Q: What does r2SCAN+rVV10 give for Rb2CuP (Cmcm)?
A: The modulus of elasticity in shear is 9 GPa and the Young's modulus E is 25 GPa.

Q: What does RPBE give for a (112)-oriented surface of Re2OsGeAs6 (I4/mmm)?
A: The H adsorption energy (RPBE) is -0.08 eV.

Task: estimate the r²SCAN result for Li2TiN2 (Ibca).
Answer: density ρ 2.76 g/cm^3, ΔE vs. competing phases -10 meV per atom and atomization energy per atom 4.74 eV atom⁻¹

Task: estimate the r²SCAN result for a (001)-oriented surface of SrRu2Sb2 (I4/mmm).
Answer: E_vac − EF 2.0 eV

Q: What does the study of doping limits (r2SCAN, against HSE06's band edges) give for Mg4HfO6 (C2)?
A: The lowest Fermi level attainable by p-type doping, referenced to the VBM is 2.16 eV and the n-type doping limit (E_CBM − EF) is 1.23 eV.

Task: estimate the r²SCAN result for FeTeSe (P212121).
Answer: maximum atomic magnetic moment μ_max 3.19 μ_B, Js 0.00 T, magnitude of the spin polarisation of the Fermi-level density of states 0.00 % and magnetic energy difference ΔE = E_other − EFM (lowest-energy other order) -32 meV per magnetic atom

Q: What does r²SCAN give for ZrZnGa2 (P4/mmm)?
A: The modulus of elasticity in shear is 74 GPa and the Young's modulus E is 182 GPa.

Q: What does r²SCAN give for Al6TeO12 (R-3)?
A: The density ρ is 4.64 g/cm^3, the ΔE vs. competing phases is 138 meV per atom and the atomization energy per atom is 5.78 eV atom⁻¹.

Q: What does r²SCAN give for TlLa3O6 (R-3)?
A: The net magnetic moment μ is 0.0 Bohr magnetons per atom.

Task: estimate the r²SCAN result for a (010)-oriented surface of Ba2CaAs4 (Fdd2).
Answer: non-dissociative NH3 adsorption energy with the r2SCAN functional -0.71 eV

Task: estimate the r²SCAN result for a (110)-oriented surface of LiSm4Ni (F-43m) (no spin).
Answer: γ_surf 1.0 J/m²

Q: What does r²SCAN give for Ni2VPb (Cmcm)?
A: The volume is 16 Å³/atom.